Simulation summary

When Sc₅AgSe₆S₂ [R3m] is calculated with HSE06 hybrid DFT, the energy of mixing from Sc5AgS8 and Sc5AgSe8 in the F-43m structure is 3.746 meV/atom.
When Sc₅AgSe₄S₄ [Imm2] is calculated with HSE06 hybrid DFT, the energy of mixing from Sc5AgS8 and Sc5AgSe8 in the F-43m structure is 5.193 meV/atom.